1. a single Cr adatom at an A step (with a square microfacet) of Au(111): transition-state theory on PBEsol with r2SCAN+rVV10's prefactor (remark: the same calculation in r2SCAN+rVV10 missed its lab check on barriers) adatom jump rate per path on the terrace at 25 °C 4.6e+10 s⁻¹